We ran HSE06 on r2SCAN geometries on an H atom (neighbours In at 1.86 Å (which has 4 O), In at 2.02 Å (5 O); nearest O at 2.47 and 2.57 Å) at interstitial H (charge -1; as H on metal; nearest metals In at 1.9 Å, In at 2.0 Å, In at 2.7 Å, In at 2.9 Å and In at 3.5 Å) in amorphous In-Ga-Zn oxide (In:Ga:Zn = 4:1:1) (remark: such values missed their lab check, which had only other elements; a learned potential made the glass; usually not the lowest form at this charge) and found that its ²H C_Q is 0.038 MHz and its quadrupole asymmetry parameter η is 0.80.
When an H atom (neighbours In at 1.95 Å (which has 5 O), In at 1.97 Å (5 O); nearest O at 2.59 and 2.67 Å) at an O vacancy holding one H (charge +1; as H on metal; the missing O was bonded to 4 In; nearest metals In at 2.2 Å, In at 2.2 Å, In at 2.5 Å, In at 2.6 Å and Ga at 3.6 Å) in amorphous In-Ga oxide (In:Ga = 2:1) is calculated with r²SCAN (remark: such values missed their lab check, which had only other elements; a learned potential made the glass), the ²H C_Q is -0.031 MHz and the quadrupole asymmetry parameter η is 0.85.
We ran HSE06 on r2SCAN geometries on an H atom (neighbours Ga at 1.56 Å (which has 3 O); nearest O at 2.59 and 2.62 Å) at interstitial H (charge -1; as H on metal; nearest metals Ga at 1.6 Å, Zn at 2.6 Å, Ga at 2.8 Å, Zn at 2.9 Å and In at 3.0 Å) in amorphous phase of In-Ga-Zn-O with 1:2:1 cation stoichiometry (remark: such values missed their lab check, which had only other elements; a learned potential made the glass; usually not the lowest form at this charge; includes a lasting rearrangement of the glass) and found that its ²H C_Q is 0.079 MHz and its quadrupole asymmetry parameter η is 0.05.
We ran r²SCAN on an H atom (of a hydroxyl; nearest O at 0.968 and 2.40 Å; its O has In at 2.09 Å (which has 5 O), In at 2.18 Å (5 O)) at interstitial H (charge +1; as a hydroxyl; nearest metals In at 2.5 Å, In at 2.6 Å, Ga at 2.9 Å, In at 3.2 Å and In at 3.5 Å) in amorphous InGaZnO4 of low density (5.53 g/cm³) (remark: such values missed their lab check, which had only other elements; a learned potential made the glass) and found that its ²H C_Q is 0.295 MHz and its quadrupole asymmetry parameter η is 0.09.